Calculated properties

| Compound | Symmetry | Case | Method | ⟨Γ/ω⟩ (phonon BTE, r2SCAN, 600 K) [%] |
|---|---|---|---|---|
| Y₄Al₂O | I4/mmm | - | Boltzmann equation in r2SCAN | 15.90 |
| GaSiO₃ | P1 | temperature: 600 | Boltzmann equation in r2SCAN | 12.65 |